Computed values

hybrid DFT (HSE06) run on barium zirconium selenide (BaZrSe3) (Pnma) finished: calculated direct band gap = 0.96 eV, calculated fundamental gap including spin–orbit effects = 0.90 eV
GW (G₀W₀@r2SCAN) run on MgZn2Te3 (Cc) finished: calculated direct band gap = 3.00 eV, VBM quasiparticle weight Z = 0.78, quasiparticle renormalization factor Z at the CBM = 0.80, calculated fundamental gap including spin–orbit effects = 2.74 eV, calculated direct band gap with SOC = 2.74 eV
hybrid DFT (HSE06) run on Bi2AlCrO6 (R3) finished: calculated direct band gap = 3.72 eV, calculated fundamental gap including spin–orbit effects = 3.29 eV
hybrid DFT (HSE06) run on Hg11Ga4P4Cl16 (C2/m) finished: calculated direct band gap = 3.01 eV, calculated fundamental gap including spin–orbit effects = 2.79 eV, calculated direct band gap with SOC = 3.08 eV
r2SCAN+rVV10 run on C7H7CuINO (P212121) finished: calculated direct band gap = 0.66 eV, calculated fundamental gap including spin–orbit effects = 0.63 eV
r2SCAN+rVV10 run on C30H22Br8Cd2N4O12 (P-1) finished: calculated direct band gap = 3.55 eV
hybrid DFT (HSE06) run on ZrVCl6 (P-31c) finished: calculated direct band gap = 2.69 eV
hybrid DFT (HSE06) run on BaAu2Te2 (Pnma) finished: calculated direct band gap = 0.84 eV, calculated fundamental gap including spin–orbit effects = 0.67 eV, calculated direct band gap with SOC = 0.67 eV